Computed values

At the r²SCAN level, a neutral Ru-on-Ti antisite (RuTi) (site 2 of 4) in tetragonal Ti$_{3}$Ru$_{2}$ (space group P4/mmm) (40-atom cell) shows a density of states within about 0.4 eV of the Fermi energy of 0.532 states/eV per atom. At the HSE level, PdAu3In (space group C2/c) shows a density of states within about 0.4 eV of the Fermi energy of 0.236 states/eV per atom.